DFT results

Crystal & System & Theory & Remark & out-of-plane polar cation–anion displacement in cation layer 2 [Å] & out-of-plane polar cation–anion displacement in cation layer 3 [Å] & out-of-plane polar cation–anion displacement in cation layer 4 [Å] & out-of-plane polar cation–anion displacement in cation layer 5 [Å] & out-of-plane polar cation–anion displacement in cation layer 6 [Å] & out-of-plane polar cation–anion displacement in cation layer 7 [Å] \\
\hline
short-circuited TiN(111)/Pca2_1-Hf0.5Zr0.5O2(001)/TiN(111) heterostructure with each electrode terminated by its N plane & 8 cation monolayers, ordered alloy, rock-salt TiN coherently strained to the film, ideal abrupt single-domain model, polarization with respect to cubic fluorite (Fm-3m), planes numbered starting at the interface P points away from & r2SCAN+rVV10 & not checked against measurements; an electrode reconstructed & 0.35 & 0.36 & 0.36 & 0.36 & 0.38 & 0.39 \\
MFM capacitor at V = 0 (film: Pca21 ZrO2 (001), both electrodes: Mo (110)) & 8 cation planes thick, bcc Mo strained to fit the film, abrupt single-domain model, polarization counted from cubic fluorite, with 1/2 N added for each outermost cation at its top interface, polarized toward the top interface, planes counted from the interface that the polarization points away from & r2SCAN+rVV10 & not checked against measurements & 0.24 & 0.26 & 0.26 & 0.26 & 0.26 & 0.25 \\